Calculated properties

## NiRu2 (P-3m1), (11-20) surface plane, 6.6 Å thick layer
PBEsol results
workfunction: 4.58 eV

## rock-salt ZrC (Fm-3m), (001) surface, 14.1 Å film
r2SCAN results
workfunction: 4.07 eV
experiment: ZrC (Fm-3m): work function = 3.8 eV

## NiO (Fm-3m)
LDA results
remark: not the ground state
DOS near E_F (about ±0.4 eV): 0.915 states/eV per atom

## La2SrP2Cl2 (Cc), neutral P self-interstitial (P_i), 28-site supercell, all Δμ = 0 relative to the elemental phases
WC results
remark: doubtful: it includes the strain energy of another functional's geometry
E_f: 1.36 eV

## CdHg2Zn2Te5 (Cm), (010) surface, 8.8 Å film
LDA results
surface energy σ: 0.32 J m⁻²

## MoSi2-type Ti2Zn (I4/mmm)
LDA results
DOS near E_F (about ±0.2 eV): 1.008 states/eV per atom
mean Fermi velocity ⟨v_F⟩: 2.726 10⁵ m/s

## K5AuSb2 (R-3m)
PET-OMat-S (machine-learned potential) results
Voigt–Reuss–Hill shear modulus: 6.76 GPa
Young's modulus (Voigt–Reuss–Hill average): 17.72 GPa
elastic stiffness coefficient c11: 29.25 GPa
elastic stiffness coefficient c12: 13.34 GPa
elastic stiffness coefficient c13: 4.17 GPa
elastic stiffness coefficient c33: 38.68 GPa

## ZnMg5O6 (C2/m), (100) surface plane, 19.0 Å thick layer
RPBE results
remark: doubtful: it includes the strain energy of another functional's geometry
surface energy σ: 0.74 J m⁻²